Task: estimate the LDA result for trigonal magnesium zinc oxide MgZnO₂ (space group P3m1) (under biaxial strain of -1% in the (0001) plane).
Answer: volume 11.4 Å³/atom